Relaxed structures from a DFT study of these cases:
- Si on Ga's site with added H near the interface of SiO2 on the polar faces of GaN
- Si on Ga's site near the interface of SiO2 on the polar faces of GaN

They can include metastable forms and reference structures, such as a clean host or a free molecule. Learned potentials proposed many of the starting structures, and made any amorphous part.

A periodic cell (Ga78H7N75O73Si34), relaxed in r2SCAN:
267
Lattice="11.4786 0 0 -0.4415 11.4701 0 0.483 -0.349 25.1699" pbc="T T T"
N 2.301 8.857 0.433
N 8.459 7.21 0.506
N 4.593 11.123 0.602
N 9.379 4.19 0.697
N 6.248 4.888 0.74
N 3.219 5.741 0.714
N 0.117 6.489 0.713
N 5.409 8.02 0.683
N 1.89 0.469 0.848
N 1.008 3.474 0.845
N 10.711 9.572 0.826
N 7.72 10.366 0.842
N 10.314 1.195 0.904
N 7.195 1.932 0.896
N 4.109 2.727 0.966
Ga 4.07 9.357 1.213
Ga 8.012 5.441 1.265
Ga 1.878 7.072 1.265
Ga 10.252 7.743 1.253
Ga 7.198 8.558 1.318
Ga 1.03 10.096 1.322
Ga 6.754 0.121 1.39
Ga 3.719 0.888 1.358
Ga 8.975 2.437 1.434
Ga 2.762 4.001 1.433
Ga 11.122 4.747 1.357
Ga 4.995 6.209 1.365
Ga 0.563 1.71 1.5
Ga 5.878 3.194 1.523
Ga 9.455 10.896 1.494
N 1.894 7.056 3.25
N 10.248 7.782 3.242
N 4.088 9.325 3.213
N 3.681 0.89 3.34
N 11.147 4.728 3.314
N 8.056 5.502 3.254
N 4.981 6.26 3.304
N 7.189 8.545 3.27
N 1.025 10.072 3.287
N 6.747 0.126 3.351
N 0.583 1.68 3.42
N 8.949 2.439 3.385
N 5.866 3.198 3.436
N 2.765 3.978 3.366
N 9.42 10.849 3.417
Ga 3.209 5.773 3.939
Ga 0.114 6.528 3.903
Ga 8.503 7.269 3.933
Ga 5.411 8.057 3.901
Ga 2.355 8.82 3.941
Ga 1.912 0.38 3.971
Ga 10.288 1.174 4.025
Ga 7.188 1.908 4.011
Ga 4.084 2.682 4.006
Ga 0.998 3.478 3.996
Ga 9.375 4.243 3.954
Ga 6.31 5.004 3.977
Ga 10.744 9.543 3.95
Ga 7.636 10.323 3.968
Ga 4.543 11.075 3.974
N 1.9 0.378 5.924
N 7.17 1.925 5.947
N 0.997 3.46 5.927
N 9.375 4.242 5.9
N 6.294 5.014 5.925
N 3.216 5.76 5.883
N 0.116 6.525 5.876
N 8.496 7.288 5.898
N 5.428 8.051 5.863
N 2.372 8.826 5.914
N 10.755 9.555 5.905
N 7.638 10.331 5.924
N 4.549 11.068 5.949
N 10.288 1.163 5.971
N 4.081 2.687 5.957
Ga 8.94 2.454 6.537
Ga 11.147 4.731 6.529
Ga 4.966 6.29 6.541
Ga 1.895 7.035 6.502
Ga 10.259 7.792 6.547
Ga 7.171 8.558 6.549
Ga 9.421 10.818 6.545
Ga 6.759 0.138 6.571
Ga 3.658 0.883 6.565
Ga 0.598 1.669 6.568
Ga 5.857 3.231 6.567
Ga 2.751 3.989 6.552
Ga 8.058 5.507 6.574
Ga 4.144 9.279 6.616
Ga 1.027 10.075 6.581
N 1.901 7.039 8.428
N 6.769 0.16 8.527
N 3.668 0.864 8.517
N 0.616 1.656 8.526
N 8.926 2.445 8.463
N 5.845 3.274 8.513
N 2.731 4.003 8.493
N 11.149 4.708 8.473
N 8.063 5.484 8.514
N 4.94 6.376 8.501
N 10.223 7.796 8.501
N 7.095 8.584 8.522
N 9.437 10.795 8.498
N 4.282 9.164 8.638
N 1.052 10.069 8.559
Ga 10.27 1.166 9.015
Ga 0.13 6.523 9.004
Ga 7.158 1.976 9.135
Ga 4.067 2.719 9.066
Ga 9.379 4.212 9.121
Ga 2.378 8.761 9.149
Ga 4.579 11.083 9.135
Ga 1.921 0.383 9.233
Ga 0.984 3.454 9.185
Ga 3.191 5.779 9.161
Ga 8.444 7.266 9.221
Ga 10.758 9.528 9.21
Ga 7.663 10.357 9.161
Ga 6.275 5.071 9.257
Si 5.612 7.871 9.285
H 6.638 6.834 9.907
N 10.228 1.187 10.893
N 3.981 2.761 10.947
N 0.221 6.523 10.87
N 7.122 1.961 11.083
N 9.35 4.211 11.064
N 3.224 5.773 11.084
N 5.438 8.099 11.136
N 2.35 8.802 11.095
N 7.732 10.369 11.109
N 4.53 11.169 11.114
N 0.899 3.432 11.208
N 8.532 7.282 11.213
N 10.789 9.494 11.248
N 1.926 0.408 11.288
N 6.202 4.939 11.29
Ga 4.091 9.373 11.466
Ga 11.1 4.842 11.605
Ga 6.796 0.168 11.701
Ga 3.74 1.056 11.743
Ga 0.431 1.576 11.703
Ga 8.917 2.422 11.668
Ga 5.713 3.116 11.74
Ga 10.36 7.603 11.684
Ga 9.534 10.91 11.673
Ga 2.718 4.005 11.784
Ga 8.009 5.454 11.779
Ga 1.891 6.999 11.786
Ga 4.907 6.269 11.945
Ga 7.266 8.62 11.873
Ga 1.083 10.042 11.921
O 10.65 6.02 13.07
O 10.965 0.326 13.183
O 4.869 2.039 13.211
H 2.744 3.963 13.31
H 1.694 6.928 13.296
O 6.652 -0.128 13.448
O 8.943 1.989 13.431
O 8.188 5.296 13.566
O 7.346 8.939 13.667
O 1.463 9.772 13.665
O 4.79 6.443 13.762
Si 9.61 5.571 14.248
Si 9.827 0.922 14.251
Si 7.062 10.366 14.396
O 8.504 11.104 14.732
Si 4.953 2.424 14.812
O 6.05 3.642 14.868
O 3.136 8.084 14.944
O 10.125 4.242 14.983
Si 2.378 9.511 14.951
O 3.55 10.649 14.951
Si 3.929 6.687 15.113
O 3.501 2.905 15.333
O 2.835 5.48 15.301
O 9.625 6.83 15.269
O 10.583 1.67 15.47
O 5.432 1.205 15.749
O 0.977 3.506 15.676
O 6.101 10.247 15.71
Si 10.891 3.196 15.94
Si 2.49 4.025 15.922
O 7.374 5.838 16.03
Si 4.735 11.085 15.976
Si 6.777 4.312 16.159
O 1.528 9.613 16.309
Si 8.522 6.945 16.433
O 4.795 6.784 16.522
O 7.901 3.288 16.698
O 8.185 8.523 16.651
O 10.491 9.884 16.853
O 5.623 4.441 17.297
O 10.351 3.338 17.479
O 2.619 4.122 17.508
Si 0.484 9.61 17.512
Si 9.013 9.654 17.485
O 4.225 10.803 17.484
O 8.094 10.974 17.676
Si 5.271 5.936 17.845
O 9.121 6.473 17.861
Si 8.816 3.199 18.045
O 0.522 8.177 18.292
O 0.893 10.806 18.545
O 6.603 6.434 18.676
O 8.564 1.819 18.828
Si 2.744 4.873 18.913
O 4.061 5.826 18.905
Si 4.864 -0.174 19.015
Si 7.997 0.317 18.989
O 9.373 9.203 19.008
O 6.406 0.281 19.141
O 8.353 4.364 19.083
Si 8.136 5.973 19.053
O 1.454 5.809 19.195
O 3.972 1.161 19.267
Si 0.986 7.309 19.584
O 2.9 3.663 19.953
O 4.016 10.054 20.002
Si 1.183 -0.131 20.076
O 2.263 8.053 20.237
O 1.637 1.408 20.297
Si 3.119 2.103 20.285
O 8.134 11.078 20.335
Si 9.422 10.108 20.361
O 8.596 6.624 20.45
O 10.683 11.109 20.499
O 11.227 7.145 20.64
Si 2.865 9.381 20.94
O 1.674 10.469 21.064
Si 9.766 7.368 21.291
O 9.467 8.952 21.475
O 3.967 2.192 21.656
O 5.347 0.034 22.328
O 3.247 8.931 22.462
Si 4.835 1.475 22.797
O 9.662 6.754 22.814
O 5.732 8.96 23.402
O 4.921 4.467 23.504
O 11.063 4.591 23.537
O 1.124 7.649 23.502
O 6.052 2.234 23.564
O 9.782 2.227 23.614
O 8.366 4.413 23.626
O 2.328 5.042 23.554
O 6.976 6.562 23.648
O 1.123 1.189 23.729
O 7.791 -0.247 23.796
O 4.278 6.909 23.795
O 8.322 8.636 23.831
Si 2.292 8.702 23.774
Ga 5.603 10.7 23.776
O 9.916 10.651 23.821
O 3.7 1.04 23.943
Ga 0.764 5.9 23.922
Si 8.531 7.049 23.935
O 1.646 10.201 23.871
Si 9.794 3.767 24.042
Ga 6.606 4.001 23.961
Ga 10.859 0.892 24.1
Si 3.777 5.381 24.086
Si 5.737 7.559 24.081
Si 8.448 10.171 24.24
Si 2.316 0.28 24.256
H 7.647 1.548 25.039
H 1.501 3.069 24.991
H 11.141 9.344 24.979
H 4.669 2.396 25.12

A periodic cell (Ga78H7N75O73Si34, charge +2), relaxed in r2SCAN:
267
Lattice="11.4786 0 0 -0.4415 11.4701 0 0.483 -0.349 25.1699" pbc="T T T"
N 2.289 8.857 0.425
N 8.455 7.204 0.502
N 4.59 11.124 0.599
N 9.379 4.178 0.7
N 3.212 5.741 0.74
N 0.099 6.485 0.706
N 5.402 8.005 0.708
N 1.881 0.464 0.844
N 0.992 3.465 0.835
N 6.241 4.885 0.772
N 10.699 9.565 0.833
N 7.716 10.36 0.843
N 10.305 1.186 0.906
N 7.197 1.918 0.891
N 4.1 2.716 0.948
Ga 8.021 5.435 1.234
Ga 1.854 7.08 1.229
Ga 10.242 7.739 1.244
Ga 4.054 9.363 1.177
Ga 3.708 0.879 1.337
Ga 11.117 4.743 1.348
Ga 7.206 8.554 1.292
Ga 1.018 10.097 1.306
Ga 6.751 0.109 1.379
Ga 8.974 2.43 1.43
Ga 2.745 3.978 1.395
Ga 4.988 6.2 1.375
Ga 0.553 1.701 1.49
Ga 5.87 3.164 1.491
Ga 9.446 10.892 1.491
N 8.082 5.501 3.24
N 1.859 7.071 3.226
N 4.063 9.341 3.197
N 3.667 0.89 3.335
N 2.745 3.947 3.338
N 11.147 4.725 3.319
N 10.234 7.782 3.25
N 7.201 8.545 3.259
N 1.011 10.073 3.284
N 6.743 0.11 3.356
N 0.571 1.672 3.42
N 8.943 2.437 3.394
N 5.858 3.158 3.415
N 4.97 6.253 3.402
N 9.409 10.846 3.426
Ga 3.104 5.746 3.84
Ga 5.419 8.131 3.812
Ga 6.375 4.929 3.881
Ga 0.091 6.528 3.898
Ga 8.498 7.266 3.933
Ga 2.334 8.825 3.922
Ga 10.736 9.544 3.946
Ga 1.9 0.377 3.962
Ga 10.28 1.168 4.023
Ga 7.189 1.886 4.007
Ga 4.071 2.672 3.99
Ga 0.981 3.461 3.991
Ga 9.384 4.234 3.958
Ga 7.636 10.318 3.973
Ga 4.531 11.089 3.96
N 3.155 5.742 5.829
Ga 4.952 6.254 5.825
N 5.423 8.078 5.837
N 1.892 0.376 5.926
N 0.991 3.457 5.931
N 9.362 4.247 5.918
N 6.321 4.975 5.879
N 0.112 6.525 5.884
N 8.482 7.28 5.92
N 2.357 8.824 5.909
N 10.747 9.554 5.91
N 4.54 11.072 5.948
N 10.278 1.158 5.979
N 7.164 1.916 5.953
N 4.073 2.69 5.953
N 7.624 10.307 5.951
Ga 8.935 2.45 6.54
Ga 11.143 4.728 6.532
Ga 1.885 7.043 6.503
Ga 10.26 7.794 6.542
Ga 6.752 0.13 6.574
Ga 3.645 0.886 6.562
Ga 0.589 1.666 6.569
Ga 5.846 3.21 6.56
Ga 2.741 3.976 6.556
Ga 8.053 5.508 6.595
Ga 7.167 8.538 6.571
Ga 4.112 9.296 6.574
Ga 1.013 10.081 6.584
Ga 9.414 10.814 6.55
H 5.197 6.433 7.836
N 1.936 7.041 8.435
N 6.767 0.146 8.536
N 3.658 0.882 8.52
N 0.618 1.663 8.53
N 8.922 2.454 8.471
N 5.841 3.266 8.514
N 2.742 4.026 8.501
N 11.147 4.715 8.479
N 10.233 7.801 8.502
N 9.43 10.791 8.506
N 8.024 5.507 8.564
N 7.054 8.522 8.606
N 4.247 9.214 8.622
N 1.046 10.075 8.571
N 5.055 6.437 8.841
Ga 10.272 1.17 9.024
Ga 0.144 6.521 9.01
Ga 7.169 1.961 9.146
Ga 4.057 2.723 9.088
Ga 9.384 4.214 9.141
Ga 0.979 3.456 9.201
Ga 3.165 5.772 9.235
Ga 8.5 7.269 9.229
Ga 2.344 8.771 9.183
Ga 10.756 9.537 9.232
Ga 7.673 10.363 9.192
Ga 4.568 11.141 9.161
Ga 1.915 0.394 9.255
Ga 6.325 4.953 9.344
Si 5.483 8.116 9.297
N 10.238 1.189 10.897
N 0.232 6.529 10.871
N 3.994 2.765 10.966
N 7.127 1.968 11.09
N 9.358 4.213 11.077
N 3.218 5.767 11.137
N 5.49 8.097 11.081
N 2.379 8.796 11.124
N 7.749 10.378 11.126
N 4.541 11.165 11.132
N 0.903 3.434 11.221
N 8.506 7.271 11.189
N 1.936 0.412 11.3
N 6.227 4.952 11.309
N 10.793 9.487 11.265
Ga 4.112 9.376 11.517
Ga 11.109 4.849 11.621
Ga 6.814 0.178 11.731
Ga 0.433 1.574 11.736
Ga 8.93 2.419 11.681
Ga 10.356 7.594 11.703
Ga 9.551 10.92 11.7
Ga 3.748 1.06 11.785
Ga 5.721 3.108 11.783
Ga 2.715 3.986 11.825
Ga 8.035 5.451 11.816
Ga 1.882 7.001 11.834
Ga 7.3 8.636 11.89
Ga 4.909 6.253 11.969
Ga 1.09 10.047 11.951
O 10.617 6.068 13.052
O 10.985 0.348 13.187
O 4.888 2.037 13.225
H 2.749 3.915 13.344
H 1.655 6.937 13.336
O 8.927 1.967 13.432
O 6.639 -0.18 13.454
O 8.19 5.311 13.592
O 7.359 8.913 13.677
O 1.483 9.79 13.68
O 4.824 6.488 13.759
Si 9.832 0.924 14.266
Si 9.618 5.588 14.269
Si 7.074 10.342 14.417
O 8.522 11.087 14.708
Si 4.977 2.429 14.84
O 6.065 3.654 14.863
O 10.176 4.239 14.925
O 3.146 8.089 14.921
Si 2.397 9.522 14.972
O 3.575 10.653 14.956
Si 3.948 6.701 15.121
O 2.873 5.473 15.268
O 9.653 6.832 15.294
O 3.524 2.902 15.351
O 10.587 1.681 15.47
O 1.003 3.504 15.659
O 6.117 10.236 15.726
O 5.472 1.202 15.751
Si 10.916 3.21 15.931
Si 2.511 4.033 15.926
O 7.392 5.856 16.031
Si 4.756 11.085 15.995
Si 6.791 4.33 16.162
O 1.55 9.617 16.324
O 4.808 6.803 16.522
Si 8.538 6.96 16.454
O 8.207 8.539 16.649
O 7.918 3.306 16.688
O 10.51 9.896 16.854
O 5.627 4.458 17.287
O 10.364 3.376 17.458
O 2.617 4.163 17.504
Si 0.497 9.616 17.526
Si 9.035 9.667 17.494
O 4.237 10.812 17.495
O 8.113 10.985 17.673
Si 5.281 5.951 17.851
O 9.134 6.49 17.88
Si 8.833 3.216 18.038
O 0.529 8.177 18.292
O 0.905 10.807 18.561
O 6.614 6.444 18.677
O 8.594 1.831 18.812
Si 2.754 4.894 18.921
O 4.069 5.849 18.906
Si 4.886 -0.164 19.028
Si 8.018 0.333 18.986
O 9.395 9.216 19.016
O 6.427 0.299 19.138
O 8.361 4.373 19.079
Si 8.143 5.981 19.063
O 1.464 5.821 19.221
O 3.988 1.165 19.284
Si 0.992 7.322 19.594
O 2.925 3.674 19.946
O 4.045 10.057 20.009
Si 1.198 -0.116 20.087
O 2.26 8.08 20.246
O 1.638 1.431 20.291
Si 3.124 2.115 20.284
O 8.155 11.099 20.334
Si 9.435 10.12 20.37
O 8.595 6.626 20.465
O 10.705 11.104 20.53
O 11.23 7.163 20.649
Si 2.881 9.402 20.939
O 1.712 10.511 21.08
Si 9.767 7.379 21.291
O 9.454 8.96 21.487
O 3.954 2.207 21.671
O 5.358 0.043 22.309
O 3.252 8.946 22.471
Si 4.828 1.474 22.79
O 9.67 6.755 22.819
O 5.721 8.958 23.444
O 4.911 4.455 23.533
O 11.059 4.57 23.535
O 1.119 7.64 23.497
O 6.043 2.227 23.58
O 9.755 2.211 23.626
O 2.316 5.03 23.591
O 1.115 1.198 23.737
O 8.36 4.42 23.659
O 6.968 6.55 23.659
O 7.794 -0.247 23.8
O 4.271 6.901 23.81
O 8.303 8.625 23.842
Si 2.276 8.706 23.756
O 9.919 10.634 23.833
Ga 5.606 10.709 23.753
O 3.701 1.009 23.939
Ga 0.743 5.895 23.898
Si 8.528 7.039 23.924
O 1.609 10.193 23.878
Si 9.789 3.752 24.04
Ga 6.6 3.992 23.952
Ga 10.85 0.882 24.085
Si 3.769 5.377 24.097
Si 5.731 7.545 24.09
Si 2.304 0.273 24.244
Si 8.446 10.163 24.233
H 7.662 1.525 25.034
H 1.471 3.056 24.98
H 11.125 9.341 24.985
H 4.667 2.379 25.102

A periodic cell (Ga78H7N75O73Si34, charge +2), relaxed in r2SCAN:
267
Lattice="11.4786 0 0 -0.4415 11.4701 0 0.483 -0.349 25.1699" pbc="T T T"
N 2.303 8.86 0.433
N 8.459 7.206 0.515
N 4.595 11.124 0.596
N 9.384 4.191 0.719
N 3.217 5.746 0.71
N 0.126 6.494 0.699
N 5.407 8.025 0.671
N 1.893 0.473 0.844
N 1.021 3.473 0.837
N 6.249 4.893 0.762
N 10.713 9.577 0.816
N 7.724 10.374 0.842
N 10.324 1.188 0.895
N 7.193 1.929 0.882
N 4.106 2.731 0.961
Ga 8.015 5.44 1.248
Ga 1.883 7.079 1.248
Ga 10.266 7.749 1.213
Ga 4.069 9.362 1.195
Ga 3.719 0.889 1.335
Ga 11.144 4.751 1.321
Ga 4.988 6.222 1.341
Ga 7.191 8.57 1.281
Ga 1.033 10.103 1.301
Ga 6.754 0.119 1.371
Ga 8.977 2.417 1.397
Ga 2.767 4.009 1.428
Ga 0.568 1.711 1.487
Ga 5.876 3.182 1.497
Ga 9.458 10.896 1.484
N 10.273 7.792 3.219
N 4.09 9.327 3.216
N 6.748 0.129 3.349
N 3.679 0.895 3.333
N 11.18 4.731 3.291
N 8.065 5.502 3.325
N 4.969 6.275 3.296
N 1.899 7.056 3.253
N 7.176 8.562 3.251
N 1.027 10.079 3.279
N 0.585 1.684 3.418
N 8.95 2.413 3.363
N 5.862 3.182 3.424
N 2.777 3.987 3.373
N 9.419 10.843 3.42
Ga 8.524 7.339 3.84
Ga 9.437 4.189 3.859
Ga 6.252 4.988 3.898
Ga 3.208 5.781 3.945
Ga 0.125 6.53 3.884
Ga 5.408 8.064 3.89
Ga 2.35 8.826 3.923
Ga 10.756 9.553 3.938
Ga 1.914 0.383 3.957
Ga 10.296 1.163 4.015
Ga 7.19 1.904 3.998
Ga 4.079 2.676 3.997
Ga 1.015 3.474 3.989
Ga 7.633 10.331 3.961
Ga 4.541 11.084 3.953
N 1.898 0.383 5.922
N 7.172 1.926 5.947
N 1.007 3.464 5.931
N 9.423 4.203 5.853
N 6.289 5.011 5.912
Ga 8.104 5.511 5.946
N 3.244 5.768 5.915
N 0.122 6.524 5.874
N 8.515 7.335 5.859
N 5.429 8.05 5.879
N 2.36 8.829 5.908
N 10.756 9.558 5.904
N 7.632 10.319 5.941
N 4.547 11.082 5.94
N 10.287 1.161 5.973
N 4.087 2.694 5.961
Ga 8.938 2.437 6.536
Ga 11.17 4.734 6.53
Ga 1.903 7.039 6.501
Ga 10.285 7.8 6.539
Ga 9.42 10.816 6.544
Ga 6.754 0.136 6.567
Ga 3.651 0.89 6.557
Ga 0.598 1.672 6.567
Ga 5.859 3.217 6.568
Ga 2.758 3.991 6.56
Ga 4.987 6.3 6.572
Ga 7.163 8.554 6.56
Ga 4.122 9.303 6.56
Ga 1.022 10.086 6.578
H 7.685 5.528 7.851
N 1.906 7.04 8.434
N 6.761 0.151 8.528
N 3.65 0.869 8.515
N 0.607 1.662 8.529
N 8.911 2.454 8.464
N 5.827 3.268 8.523
N 2.729 4.017 8.507
N 11.125 4.711 8.475
N 10.216 7.797 8.498
N 9.419 10.787 8.501
N 5.025 6.411 8.601
N 7.053 8.512 8.585
N 4.233 9.205 8.602
N 1.033 10.076 8.563
N 7.977 5.504 8.822
Ga 10.264 1.162 9.024
Ga 0.13 6.517 9.017
Ga 4.039 2.707 9.084
Ga 4.563 11.125 9.148
Ga 7.153 1.967 9.153
Ga 0.973 3.455 9.203
Ga 9.392 4.181 9.172
Ga 3.182 5.786 9.193
Si 5.451 8.032 9.201
Ga 2.33 8.768 9.164
Ga 10.749 9.538 9.23
Ga 7.654 10.359 9.184
Ga 1.905 0.389 9.251
Ga 8.496 7.328 9.277
Ga 6.164 4.971 9.395
N 10.222 1.183 10.897
N 0.209 6.521 10.877
N 3.982 2.746 10.962
N 5.478 8.046 11.014
N 7.113 1.966 11.095
N 9.349 4.203 11.099
N 3.209 5.762 11.104
N 2.366 8.789 11.105
N 7.733 10.369 11.118
N 4.535 11.146 11.12
N 0.89 3.427 11.223
N 8.5 7.275 11.219
N 1.923 0.403 11.296
N 6.182 4.946 11.345
N 10.783 9.48 11.262
Ga 4.116 9.342 11.454
Ga 11.1 4.842 11.64
Ga 6.8 0.169 11.725
Ga 0.421 1.565 11.736
Ga 8.915 2.409 11.695
Ga 10.35 7.591 11.728
Ga 9.537 10.91 11.698
Ga 3.737 1.04 11.778
Ga 5.699 3.094 11.799
Ga 2.708 3.984 11.807
Ga 8.008 5.444 11.817
Ga 1.875 6.992 11.81
Ga 7.264 8.627 11.876
Ga 1.085 10.037 11.944
Ga 4.874 6.26 11.976
O 10.611 6.062 13.069
O 10.97 0.339 13.185
O 4.864 2.025 13.227
H 2.758 3.949 13.328
H 1.67 6.925 13.316
O 8.913 1.956 13.443
O 6.637 -0.149 13.456
O 8.174 5.306 13.592
O 7.301 8.915 13.662
O 1.458 9.774 13.676
O 4.781 6.525 13.761
Si 9.818 0.909 14.27
Si 9.6 5.58 14.275
Si 7.048 10.346 14.41
O 8.51 11.066 14.704
Si 4.95 2.422 14.842
O 6.037 3.65 14.864
O 10.149 4.228 14.931
O 3.556 10.645 14.948
O 3.089 8.081 14.969
Si 2.366 9.525 14.976
Si 3.913 6.705 15.134
O 3.494 2.893 15.344
O 2.853 5.464 15.273
O 9.628 6.826 15.299
O 10.571 1.668 15.475
O 0.979 3.501 15.666
O 6.094 10.238 15.721
O 5.445 1.199 15.755
Si 10.893 3.199 15.936
Si 2.489 4.025 15.93
O 7.369 5.848 16.034
Si 4.73 11.082 15.992
Si 6.767 4.323 16.165
O 1.516 9.663 16.322
O 4.785 6.796 16.529
Si 8.513 6.953 16.458
O 7.894 3.298 16.689
O 8.181 8.532 16.654
O 10.48 9.897 16.855
O 5.605 4.451 17.292
O 10.34 3.365 17.461
O 2.605 4.146 17.509
Si 0.469 9.632 17.527
Si 9.007 9.663 17.496
O 4.21 10.811 17.492
O 8.081 10.978 17.675
Si 5.259 5.943 17.857
O 9.111 6.484 17.883
Si 8.808 3.208 18.04
O 0.52 8.191 18.288
O 0.866 10.822 18.568
O 6.592 6.437 18.682
O 8.57 1.824 18.814
Si 2.729 4.886 18.923
O 4.048 5.837 18.913
Si 4.857 -0.161 19.024
Si 7.989 0.328 18.987
O 9.374 9.217 19.018
O 6.398 0.302 19.136
O 8.338 4.365 19.082
Si 8.122 5.974 19.068
O 1.44 5.822 19.204
O 3.959 1.168 19.282
Si 0.977 7.325 19.584
O 2.887 3.672 19.956
O 4.018 10.061 20.005
Si 1.17 -0.118 20.101
O 2.251 8.066 20.245
O 1.622 1.422 20.321
Si 3.105 2.115 20.294
O 8.125 11.093 20.336
Si 9.409 10.119 20.374
O 8.582 6.616 20.469
O 10.676 11.108 20.544
O 11.214 7.17 20.64
Si 2.862 9.395 20.936
O 1.679 10.488 21.079
Si 9.753 7.378 21.289
O 9.428 8.956 21.487
O 3.955 2.213 21.67
O 5.359 0.053 22.308
O 3.252 8.948 22.463
Si 4.837 1.487 22.788
O 9.672 6.756 22.819
O 5.74 8.962 23.388
O 4.927 4.47 23.515
O 2.329 5.036 23.549
O 1.123 7.654 23.499
O 6.056 2.239 23.572
O 9.764 2.222 23.649
O 11.074 4.578 23.557
O 6.972 6.554 23.647
O 1.129 1.201 23.728
O 8.375 4.436 23.661
Ga 5.607 10.704 23.742
O 7.795 -0.247 23.797
O 4.273 6.913 23.79
Si 2.29 8.709 23.759
O 9.922 10.641 23.819
O 3.714 1.027 23.945
Ga 6.611 4.003 23.947
Ga 0.768 5.905 23.891
Si 8.531 7.034 23.927
O 8.316 8.623 23.861
O 1.632 10.201 23.882
Ga 10.866 0.884 24.076
Si 9.798 3.766 24.05
Si 3.775 5.385 24.074
Si 5.735 7.56 24.061
Si 2.32 0.282 24.245
Si 8.451 10.167 24.231
H 7.64 1.54 25.024
H 1.523 3.061 24.982
H 11.142 9.362 24.97
H 4.66 2.404 25.113
